Calculated properties

r²SCAN+D3(BJ) gives a P_Te center in Hf3S3Se2Te (P3m1) (site fraction 1/4) a unit cell dimension a of 3.697 Å, a cell length c of 18.49 Å, an average nearest-neighbor distance at the 3-coordinate dopant site of 2.541 Å and a relative change in volume per atom of -1.188 %. r2SCAN meta-GGA gives VGe2 (P6222) a unit cell dimension a of 4.778 Å, a cell length c of 6.563 Å, a ρ_calc of 7.534 g cm⁻³, a mean nearest-neighbour (NN) spacing of 2.584 Å and a mean separation ⟨d⟩ between germanium and its 10 closest neighbors of 2.689 Å. When it is measured, a = 4.806, c = 6.634 Å (C40 (CrSi2 type), metastable, synthesized at high pressure, X-ray powder diffraction). DFT (PBEsol) gives a (101) film of VCr4Al (≈8-Å-thick layer) a unit cell dimension a of 2.881 Å, a lattice parameter b of 9.165 Å, a mean nearest-neighbour (NN) spacing of 2.334 Å and a thickness d from the bottommost to the topmost atom of 6.875 Å. r2SCAN meta-GGA gives a S_O center (next to 1 Cd and 3 Zn) in CdZn5O6 (C222) (site fraction 1/12) a unit cell dimension a of 4.729 Å, a lattice parameter b of 13.94 Å, a cell length c of 4.721 Å, an average nearest-neighbor distance at the 4-coordinate dopant site of 2.292 Å and a relative change in volume per atom of 4.176 %.